DFT results

## wurtzite AlN with Mg on 4.17% of the cation sites and Ti on 4.17% of the cation sites, stress-free, one quasi-random Al44Mg2Ti2N48 cell, single domain
r²SCAN results
remark: the same calculation in r2SCAN+rVV10 missed its lab check
piezo coefficient d33: 5.9 pm/V
piezo coefficient d31: -2.3 pm/V
piezo coefficient d15: -2.4 pm/V
thin-film piezoelectric coefficient d33,f along c, substrate-clamped: 4.44 pm/V

## gallium- and lanthanum-codoped wurtzite AlN, with 12.5% and 12.5% of cation sites occupied, respectively, fully relaxed, single Al36Ga6La6N48 SQS, single domain
GGA-PBEsol results
remark: the same calculation in r2SCAN+rVV10 missed its lab check
piezo coefficient d33: 8.0 pm/V
piezo coefficient d31: -3.4 pm/V
piezo coefficient d15: -7.6 pm/V
thin-film piezoelectric coefficient d33,f along c, substrate-clamped: 5.45 pm/V

## ZrO2 (polar orthorhombic Pca2₁) doped with Mg on 9.38% of the cation sublattice and charge-balanced by vacancies on 4.69% of O sites, σ = 0, Zr29Mg3O61 SQS (one configuration), monodomain, direction 1 = longest axis, direction 3 = +P defined from the fluorite structure
LDA results
remark: not checked against measurements; a more distorted form of the stress-free polar phase is lower; functionals disagree widely
piezo coefficient d33: -0.5 pm/V
thin-film piezoelectric coefficient d33,f along c, substrate-clamped: 0.52 pm/V

## polar orthorhombic ZrO2 (space group 29) with a cation-site C fraction of 6.25%, σ = 0, Zr30C2O64 SQS (one configuration), monodomain, direction 1 = longest axis, direction 3 = +P defined from the fluorite structure
LDA results
remark: not checked against measurements
piezo coefficient d33: -1.5 pm/V
piezo coefficient d31: -0.8 pm/V
piezo coefficient d32: -2.3 pm/V
piezo coefficient d15: -1.2 pm/V
piezo coefficient d24: 8.6 pm/V
thin-film piezoelectric coefficient d33,f along c, substrate-clamped: -2.59 pm/V

## gadolinium- and gallium-doped Pca2_1 Hf0.5Zr0.5O2 with the two dopants on 6.25% and 6.25% of the cation sites respectively and 3.12% of the O sites vacant for charge compensation, σ = 0, Hf14Zr14Gd2Ga2O62 SQS (one configuration), monodomain, direction 1 = longest axis, direction 3 = +P defined from the fluorite structure
GGA-PBEsol results
remark: not checked against measurements
piezo coefficient d33: -3.0 pm/V
piezo coefficient d31: -0.8 pm/V
piezo coefficient d32: -2.1 pm/V
piezo coefficient d15: -0.4 pm/V
piezo coefficient d24: 9.7 pm/V
thin-film piezoelectric coefficient d33,f along c, substrate-clamped: -3.90 pm/V

## cation-deficient wurtzite ZnO with 6.25% of cation sites vacant to compensate La on 12.5% of cation sites, fully relaxed, single Zn39La6O48 SQS, single domain
GGA-PBEsol results
remark: the same calculation in r2SCAN+rVV10 missed its lab check; uncertain, as one strain is very soft
piezo coefficient d33: 15.9 pm/V
piezo coefficient d31: -7.4 pm/V
piezo coefficient d15: -16.9 pm/V

## polar orthorhombic (Pca21) ZrO2 with Lu on 3.12% of the cation sites and Ta on 3.12% of the cation sites, σ = 0, Zr30LuTaO64 SQS (one configuration), monodomain, direction 1 = longest axis, direction 3 = +P defined from the fluorite structure
r2SCAN+rVV10 results
remark: not checked against measurements
piezo coefficient d33: -2.6 pm/V
piezo coefficient d31: -2.8 pm/V
piezo coefficient d32: -3.0 pm/V
piezo coefficient d15: -2.9 pm/V
piezo coefficient d24: 8.4 pm/V
thin-film piezoelectric coefficient d33,f along c, substrate-clamped: -4.45 pm/V

## cation-deficient wurtzite AlN with 2.08% of cation sites vacant to compensate Ge on 6.25% of cation sites, fully relaxed, single Al44Ge3N48 SQS, single domain
r²SCAN results
remark: the same calculation in r2SCAN+rVV10 missed its lab check
piezo coefficient d33: 5.4 pm/V
piezo coefficient d31: -2.3 pm/V
piezo coefficient d15: -2.5 pm/V
thin-film piezoelectric coefficient d33,f along c, substrate-clamped: 4.13 pm/V

## wurtzite-structure Al0.75Sc0.25N with 16.7% of its cation sites occupied by Gd, fully relaxed, single Al28Sc12Gd8N48 SQS, single domain
LDA results
remark: the same calculation in r2SCAN+rVV10 missed its lab check
piezo coefficient d33: 30.9 pm/V
piezo coefficient d31: -12.1 pm/V
piezo coefficient d15: -4.2 pm/V
thin-film piezoelectric coefficient d33,f along c, substrate-clamped: 14.02 pm/V

## zinc- and zirconium-codoped wurtzite Al0.75Sc0.25N, with 2.08% and 2.08% of cation sites occupied, respectively, fully relaxed, single Al34Sc12ZrZnN48 SQS, single domain
LDA results
remark: the same calculation in r2SCAN+rVV10 missed its lab check
piezo coefficient d33: 19.8 pm/V
piezo coefficient d31: -7.4 pm/V
piezo coefficient d15: -3.1 pm/V
thin-film piezoelectric coefficient d33,f along c, substrate-clamped: 10.94 pm/V

## cation-deficient wurtzite Al0.75Sc0.25N with 6.25% of cation sites vacant to compensate Si on 18.8% of cation sites, fully relaxed, single Al24Sc12Si9N48 SQS, single domain
r²SCAN results
remark: the same calculation in r2SCAN+rVV10 missed its lab check
piezo coefficient d33: 19.7 pm/V
piezo coefficient d31: -6.3 pm/V
piezo coefficient d15: -1.7 pm/V
thin-film piezoelectric coefficient d33,f along c, substrate-clamped: 12.91 pm/V

## gallium- and scandium-doped Pca2_1 ZrO2 with the two dopants on 3.12% and 3.12% of the cation sites respectively and 1.56% of the O sites vacant for charge compensation, σ = 0, Zr30GaScO63 SQS (one configuration), monodomain, direction 1 = longest axis, direction 3 = +P defined from the fluorite structure
GGA-PBEsol results
remark: not checked against measurements
piezo coefficient d33: -1.9 pm/V
piezo coefficient d31: -2.0 pm/V
piezo coefficient d32: -3.1 pm/V
piezo coefficient d15: -3.1 pm/V
piezo coefficient d24: 11.4 pm/V
thin-film piezoelectric coefficient d33,f along c, substrate-clamped: -3.59 pm/V

## HfO2 (polar orthorhombic Pca2₁) doped with In on 6.25% of the cation sublattice and charge-balanced by vacancies on 1.56% of O sites, σ = 0, Hf30In2O63 SQS (one configuration), monodomain, direction 1 = longest axis, direction 3 = +P defined from the fluorite structure
LDA results
remark: not checked against measurements
piezo coefficient d33: -2.1 pm/V
piezo coefficient d31: -1.4 pm/V
piezo coefficient d32: -1.6 pm/V
piezo coefficient d15: -0.8 pm/V
piezo coefficient d24: 7.5 pm/V
thin-film piezoelectric coefficient d33,f along c, substrate-clamped: -3.12 pm/V

## polar orthorhombic (Pca21) ZrO2 with Sc on 6.25% of the cation sites and Nb on 6.25% of the cation sites, σ = 0, Zr28Sc2Nb2O64 SQS (one configuration), monodomain, direction 1 = longest axis, direction 3 = +P defined from the fluorite structure
GGA-PBEsol results
remark: not checked against measurements
piezo coefficient d33: -2.4 pm/V
piezo coefficient d31: -3.2 pm/V
piezo coefficient d32: -3.0 pm/V
piezo coefficient d15: -3.7 pm/V
piezo coefficient d24: 10.0 pm/V
thin-film piezoelectric coefficient d33,f along c, substrate-clamped: -4.33 pm/V

## wurtzite GaN with Er on 50% of the cation sites, stress-free, one quasi-random Ga24Er24N48 cell, single domain
LDA results
remark: the same calculation in r2SCAN+rVV10 missed its lab check; uncertain, as one strain is very soft
piezo coefficient d33: 42.1 pm/V
piezo coefficient d31: -18.3 pm/V
piezo coefficient d15: -2.3 pm/V

## polar orthorhombic (Pca21) Hf0.75Zr0.25O2 with Sr on 3.12% of the cation sites and compensating vacancies on 1.56% of the O sites, stress-free, one quasi-random Hf23Zr8SrO63 cell, single domain, axis 1 the long one and 3 along the polarization as counted from fluorite
GGA-PBEsol results
remark: not checked against measurements
piezo coefficient d33: -2.2 pm/V
piezo coefficient d31: -2.0 pm/V
piezo coefficient d32: -2.7 pm/V
piezo coefficient d15: -2.7 pm/V
piezo coefficient d24: 7.3 pm/V
thin-film piezoelectric coefficient d33,f along c, substrate-clamped: -3.77 pm/V

## polar orthorhombic (Pca21) Hf0.5Zr0.5O2 with Ca on 6.25% of the cation sites and W on 6.25% of the cation sites, σ = 0, Hf14Zr14Ca2W2O64 SQS (one configuration), monodomain, direction 1 = longest axis, direction 3 = +P defined from the fluorite structure
HSE results
remark: not checked against measurements
piezo coefficient d33: -1.8 pm/V
piezo coefficient d31: -7.4 pm/V
piezo coefficient d32: -1.8 pm/V
piezo coefficient d15: -5.2 pm/V
piezo coefficient d24: 6.6 pm/V
thin-film piezoelectric coefficient d33,f along c, substrate-clamped: -4.06 pm/V

## magnesium- and zirconium-codoped wurtzite AlN, with 8.33% and 8.33% of cation sites occupied, respectively, fully relaxed, single Al40Mg4Zr4N48 SQS, single domain
LDA results
remark: the same calculation in r2SCAN+rVV10 missed its lab check
piezo coefficient d33: 10.8 pm/V
piezo coefficient d31: -4.2 pm/V
piezo coefficient d15: -3.6 pm/V
thin-film piezoelectric coefficient d33,f along c, substrate-clamped: 7.27 pm/V

## strontium- and silicon-codoped wurtzite GaN, with 8.33% and 8.33% of cation sites occupied, respectively, fully relaxed, single Ga40Sr4Si4N48 SQS, single domain
GGA-PBEsol results
remark: the same calculation in r2SCAN+rVV10 missed its lab check
piezo coefficient d33: 4.3 pm/V
piezo coefficient d31: -1.9 pm/V
piezo coefficient d15: -4.4 pm/V
thin-film piezoelectric coefficient d33,f along c, substrate-clamped: 3.14 pm/V

## hexagonal wurtzite Al0.75Sc0.25N having Mg on 6.25% of its cation sites and compensating vacancies on 2.08% of its N sites, fully relaxed, single Al33Sc12Mg3N47 SQS, single domain
HSE results
remark: the same calculation in r2SCAN+rVV10 missed its lab check
piezo coefficient d33: 18.4 pm/V
piezo coefficient d31: -6.5 pm/V
piezo coefficient d15: -2.6 pm/V
thin-film piezoelectric coefficient d33,f along c, substrate-clamped: 11.14 pm/V

## Hf0.5Zr0.5O2 (polar orthorhombic Pca2₁) doped with Ga on 18.8% of the cation sublattice and charge-balanced by vacancies on 4.69% of O sites, σ = 0, Hf13Zr13Ga6O61 SQS (one configuration), monodomain, direction 1 = longest axis, direction 3 = +P defined from the fluorite structure
r²SCAN results
remark: not checked against measurements
piezo coefficient d33: -3.8 pm/V
piezo coefficient d31: -2.9 pm/V
piezo coefficient d32: -1.3 pm/V
piezo coefficient d15: -2.4 pm/V
piezo coefficient d24: 6.5 pm/V
thin-film piezoelectric coefficient d33,f along c, substrate-clamped: -4.87 pm/V

## lithium- and aluminum-codoped wurtzite ZnO, with 16.7% and 16.7% of cation sites occupied, respectively, fully relaxed, single Zn32Li8Al8O48 SQS, single domain
HSE results
remark: the same calculation in r2SCAN+rVV10 missed its lab check
piezo coefficient d33: 10.6 pm/V
piezo coefficient d31: -4.7 pm/V
piezo coefficient d15: -8.9 pm/V
thin-film piezoelectric coefficient d33,f along c, substrate-clamped: 6.33 pm/V

## Hf0.5Zr0.5O2 (polar orthorhombic Pca2₁) doped with Pb on 9.38% of the cation sublattice and charge-balanced by vacancies on 4.69% of O sites, σ = 0, Zr15Hf14Pb3O61 SQS (one configuration), monodomain, direction 1 = longest axis, direction 3 = +P defined from the fluorite structure
HSE results
remark: not checked against measurements
piezo coefficient d33: -2.7 pm/V
piezo coefficient d31: -3.6 pm/V
piezo coefficient d32: -6.4 pm/V
piezo coefficient d15: -9.3 pm/V
piezo coefficient d24: 6.1 pm/V
thin-film piezoelectric coefficient d33,f along c, substrate-clamped: -5.36 pm/V

## wurtzite-structure Al0.75Sc0.25N with 8.33% of its cation sites occupied by Lu, fully relaxed, single Al32Sc12Lu4N48 SQS, single domain
r2SCAN+rVV10 results
remark: this method missed its lab check
piezo coefficient d33: 19.4 pm/V
piezo coefficient d31: -7.3 pm/V
piezo coefficient d15: -2.7 pm/V
thin-film piezoelectric coefficient d33,f along c, substrate-clamped: 10.82 pm/V

## Hf0.5Zr0.5O2 (polar orthorhombic Pca2₁) doped with Sr on 3.12% of the cation sublattice and charge-balanced by vacancies on 1.56% of O sites, σ = 0, Zr16Hf15SrO63 SQS (one configuration), monodomain, direction 1 = longest axis, direction 3 = +P defined from the fluorite structure
LDA results
remark: not checked against measurements
piezo coefficient d33: -3.1 pm/V
piezo coefficient d31: -0.4 pm/V
piezo coefficient d32: -3.0 pm/V
piezo coefficient d15: -1.7 pm/V
piezo coefficient d24: 7.7 pm/V
thin-film piezoelectric coefficient d33,f along c, substrate-clamped: -4.33 pm/V

## polar orthorhombic (Pca21) ZrO2 with Y on 6.25% of the cation sites and Nb on 6.25% of the cation sites, stress-free, one quasi-random Zr28Y2Nb2O64 cell, single domain, axis 1 the long one and 3 along the polarization as counted from fluorite
LDA results
remark: not checked against measurements
piezo coefficient d33: -3.7 pm/V
piezo coefficient d31: -1.0 pm/V
piezo coefficient d32: -2.8 pm/V
piezo coefficient d15: -2.0 pm/V
piezo coefficient d24: 9.8 pm/V
thin-film piezoelectric coefficient d33,f along c, substrate-clamped: -5.03 pm/V

## HfO2 (polar orthorhombic Pca2₁) doped with In on 18.8% of the cation sublattice and charge-balanced by vacancies on 4.69% of O sites, σ = 0, Hf26In6O61 SQS (one configuration), monodomain, direction 1 = longest axis, direction 3 = +P defined from the fluorite structure
GGA-PBEsol results
remark: not checked against measurements; functionals disagree widely
piezo coefficient d33: 1.0 pm/V
thin-film piezoelectric coefficient d33,f along c, substrate-clamped: 0.49 pm/V

## strontium- and silicon-codoped wurtzite AlN, with 12.5% and 12.5% of cation sites occupied, respectively, fully relaxed, single Al36Sr6Si6N48 SQS, single domain
r2SCAN+rVV10 results
remark: this method missed its lab check
piezo coefficient d33: 4.5 pm/V
piezo coefficient d31: -2.0 pm/V
piezo coefficient d15: -4.0 pm/V
thin-film piezoelectric coefficient d33,f along c, substrate-clamped: 3.26 pm/V

## zinc- and silicon-codoped wurtzite Al0.75Sc0.25N, with 4.17% and 4.17% of cation sites occupied, respectively, fully relaxed, single Al32Sc12Si2Zn2N48 SQS, single domain
HSE results
remark: the same calculation in r2SCAN+rVV10 missed its lab check
piezo coefficient d33: 14.4 pm/V
piezo coefficient d31: -5.3 pm/V
piezo coefficient d15: -2.7 pm/V
thin-film piezoelectric coefficient d33,f along c, substrate-clamped: 8.87 pm/V

## gallium- and yttrium-codoped wurtzite AlN, with 12.5% and 12.5% of cation sites occupied, respectively, fully relaxed, single Al36Ga6Y6N48 SQS, single domain
HSE results
remark: the same calculation in r2SCAN+rVV10 missed its lab check
piezo coefficient d33: 8.3 pm/V
piezo coefficient d31: -3.5 pm/V
piezo coefficient d15: -3.9 pm/V
thin-film piezoelectric coefficient d33,f along c, substrate-clamped: 5.54 pm/V

## cation-deficient wurtzite Zn0.67Mg0.33O with 4.17% of cation sites vacant to compensate Y on 8.33% of cation sites, fully relaxed, single Zn26Mg16Y4O48 SQS, single domain
r²SCAN results
remark: the same calculation in r2SCAN+rVV10 missed its lab check
piezo coefficient d33: 20.9 pm/V
piezo coefficient d31: -9.7 pm/V
piezo coefficient d15: -13.4 pm/V
thin-film piezoelectric coefficient d33,f along c, substrate-clamped: 9.24 pm/V

## magnesium- and germanium-codoped wurtzite GaN, with 16.7% and 16.7% of cation sites occupied, respectively, fully relaxed, single Ga32Mg8Ge8N48 SQS, single domain
LDA results
remark: the same calculation in r2SCAN+rVV10 missed its lab check
piezo coefficient d33: 3.6 pm/V
piezo coefficient d31: -1.8 pm/V
piezo coefficient d15: -3.8 pm/V
thin-film piezoelectric coefficient d33,f along c, substrate-clamped: 2.62 pm/V